Si-Sn bond breaking by HF(aq) in SiGeSn modeled as a SiH₃-SnH₃ cluster, 3 extra explicit H2O, [etchant] = 1 M, associative pathway by PBE0-D3(BJ)/SMD//B3LYP-D4 (remark: this method missed its lab check; no saddle was found, so a constrained structure stands in for it) → ΔG of TS2 vs. separated reactants (Si–Sn cleavage, 25 °C) 87.4 kJ mol⁻¹
a shorted capacitor of polar (Pca21) Hf0.5Zr0.5O2 (111) between Ag(111) electrodes, 6 cation planes thick, ordered alloy, fcc Ag strained to fit the film, abrupt single-domain model, polarization counted from cubic fluorite by r2SCAN+rVV10 (remark: not checked against measurements; the electrode is strained by up to 6.6%; an electrode reconstructed) → out-of-plane polarisation at the film centre normalised to the bulk value 77 %